DFT results

- GeSiO4 [Pmmm], Cl substituting for O (next to 3 Ge), 1 in 32: SevenNet-0 (machine-learned potential) substitution energy 5.20 eV
- Sc2SbBi [P63/mmc, hexagonal], Ti substituting for Sc, 1-in-16 replacement: r²SCAN substitution energy 1.52 eV
- MgNi2AsO6 [R3, rhombohedral], Si substituting for As, 1-in-4 replacement: r²SCAN substitution energy -3.87 eV
- Nb9Mo7 [Pm-3m, cubic], Hf substituting for Nb (next to 7 Mo and 1 Nb), 1-in-18 replacement: HSE substitution energy 0.61 eV
- RuIrCu2Al8 [P422, tetragonal], Zn substituting for Cu (next to 8 Al and 2 Ru), 1-in-8 replacement: SevenNet-0 (machine-learned potential) substitution energy 0.36 eV
- Sc3Rh4Zn [R-3m, rhombohedral], Lu substituting for Sc (14-fold site), 1-in-12 replacement: HSE substitution energy 0.40 eV
- NbW3CN3 [P-6m2], Mo substituting for W, 1 in 9: r2SCAN+rVV10 substitution energy -0.36 eV
- Pt5AgSi [P4/mmm], Al substituting for Si, 1 in 4: optB86b-vdW (remark: doubtful: it includes the strain energy of another functional's geometry) substitution energy 0.19 eV
- YPt6Ga [P4/mmm, tetragonal], Zn substituting for Ga, 1-in-4 replacement: HSE (remark: doubtful: it includes the strain energy of another functional's geometry) substitution energy 0.56 eV
- Ga2Se2Te [I41md, tetragonal], Bi substituting for Ga, 1-in-16 replacement: r²SCAN substitution energy 1.67 eV
- Li4BaAs2 [R-3m, rhombohedral], Si substituting for As, 1-in-14 replacement: GGA-PBEsol substitution energy 2.65 eV
- Ga3PAsSb [P21, monoclinic], Te substituting for Sb, 1-in-8 replacement: GGA-PBEsol (remark: doubtful) substitution energy 0.13 eV
- platinum ditelluride [P-3m1, trigonal], B substituting for Pt, 1-in-18 replacement: HSE substitution energy 3.36 eV
- MgCu2SiS4 [Pmn21], Mo substituting for Mg, 1 in 4: r²SCAN substitution energy 4.30 eV
- PdCuZn2 [P4/mmm, tetragonal], In substituting for Pd, 1-in-8 replacement: r2SCAN+D3(BJ)-ATM (remark: doubtful) substitution energy 1.78 eV
- Pb3TiSn2O9 [P3m1], Bi substituting for Pb (site 3 of 3), 1 in 6: vdW-DF-cx (remark: doubtful: it includes the strain energy of another functional's geometry) substitution energy 1.70 eV
- BaAu3Si [I4mm], Li substituting for Au (9-fold site), 1 in 15: r²SCAN substitution energy -0.01 eV
- Cu2Sb2S5, Cd substituting for Sb in a sheet, 1-in-8 replacement: r²SCAN (remark: doubtful: the cells may differ in a second way, such as a distortion that only some of them made, so their differences needn't come from the stated change) substitution energy -0.05 eV
- KLi6BiO6 [R-3m, rhombohedral], Sn substituting for Bi, 1-in-4 replacement: r²SCAN substitution energy -0.49 eV
- Rb2Pt3S4 [Fmmm, orthorhombic], Bi substituting for S, 1-in-16 replacement: AM05 (remark: doubtful: it includes the strain energy of another functional's geometry) substitution energy 1.85 eV
- SnSi2Ge3 [P-4m2, tetragonal], C substituting for Ge (site 2 of 4), 1-in-12 replacement: LDA substitution energy 1.82 eV
- Sr2CaO3 [Fddd, orthorhombic], Sc substituting for Ca, 1-in-4 replacement: MACE-MPA-0 (machine-learned potential) substitution energy -0.57 eV
- magnesium orthovanadate [Cmce, orthorhombic], Co substituting for vanadium, 1-in-4 replacement: r²SCAN substitution energy 8.06 eV
- vanadium disilicide [I4/mmm, tetragonal], Sn substituting for Si, 1-in-18 replacement: r2SCAN+SOC substitution energy 2.10 eV
- GaAlAsSb [R3m, rhombohedral], Mg substituting for Ga (next to 4 As), 1-in-8 replacement: HSE (remark: doubtful: it includes the strain energy of another functional's geometry) substitution energy 0.09 eV
- La2Ag4InGa3 [P-4m2, tetragonal], Si substituting for In, 1-in-4 replacement: r²SCAN substitution energy 0.23 eV
- Hf3S4Se2, Y substituting for Hf in a sheet, 1-in-12 replacement: HSE (remark: doubtful) substitution energy 0.50 eV
- Ga5As3Sb2 [Cm, monoclinic], Te substituting for Sb, 1-in-6 replacement: LDA (remark: doubtful: it includes the strain energy of another functional's geometry) substitution energy 0.33 eV
- NiAs-type titanium(II) selenide [P63/mmc, hexagonal], In substituting for Ti, 1-in-18 replacement: GGA-PBEsol substitution energy 3.57 eV
- Cr3C2 [Cmcm], Mn substituting for Cr (site 1 of 2), 1 in 18: GGA-PBEsol substitution energy 0.06 eV
- ScAl2Si [P4/mmm, tetragonal], In substituting for Al, 1-in-16 replacement: MACE-MPA-0 (machine-learned potential) substitution energy 0.69 eV
- Sr2ZnSb2 [Ibam, orthorhombic], Te substituting for Sb, 1-in-12 replacement: GGA-PBEsol (remark: doubtful: it relaxed to a cell whose proportions differ from the given one's by over 8%) substitution energy -0.62 eV